{"compound": "Na3SbO", "space_group": "P-1", "method": "r²SCAN", "ΔH_f [eV atom⁻¹]": -1.05}
{"compound": "Mg6Cu16Si7-type Ni16Ta6Ge7", "method": "r²SCAN", "ΔH_f [eV atom⁻¹]": -0.37}